GdH3 [P63/mmc] was studied in MACE-MPA-0 (machine-learned potential), where its formation energy equals -0.68 eV/atom.
Zr8NiPtGa2 [No. 89] was studied in r²SCAN, where its formation energy equals -0.54 eV/atom.
NbMoRu2Co2 [No. 164] (2 + 2 superlattice) was studied in r²SCAN, where its formation energy equals -0.06 eV/atom.
Nb2Ni3 [P4/nmm] was studied in MACE-MPA-0 (machine-learned potential), where its formation energy equals -0.20 eV/atom.
Within AM05, Mo2SiP [No. 14] (2 + 2 superlattice) (remark: doubtful: it includes the strain energy of another functional's geometry) is found to have a formation energy of -0.50 eV/atom.
Within PBEsol, Cu4TiGeSe6 [No. 8] is found to have a formation energy of -0.37 eV/atom.
Ir3Rh3Sn2 [No. 166] (1 + 1 superlattice) was studied in PBEsol, where its formation energy equals -0.10 eV/atom.
NbMoAs4 [No. 13] (2 + 2 superlattice) was studied in mBEEF (remark: doubtful: it includes the strain energy of another functional's geometry), where its formation energy equals -0.42 eV/atom.
Y3Ru2Zn [No. 123] was studied in PBEsol, where its formation energy equals -0.33 eV/atom.
MoWSiGe3 [No. 8] (2 + 2 superlattice) was studied in r²SCAN-L, where its formation energy equals 0.01 eV/atom.
Within PBEsol, BGe2As [I-42d] is found to have a formation energy of 0.07 eV/atom.
Within SCAN, LaYIr2As2 [No. 44] (1 + 1 superlattice) (remark: doubtful: it includes the strain energy of another functional's geometry) is found to have a formation energy of -1.15 eV/atom.
TaWRh4Ni2 [No. 8] (2 + 2 superlattice) was studied in r²SCAN, where its formation energy equals -0.36 eV/atom.
KInAs [No. 12] was studied in SevenNet-0 (machine-learned potential), where its formation energy equals -0.47 eV/atom.
BaLiAgGa [No. 11] (2 + 2 superlattice) was studied in WC (remark: doubtful: it includes the strain energy of another functional's geometry), where its formation energy equals -0.28 eV/atom.
Within r²SCAN+SOC, La2Au2AlInGa4 [No. 25] (2 + 2 superlattice) (remark: doubtful: it includes the strain energy of another functional's geometry) is found to have a formation energy of -0.73 eV/atom.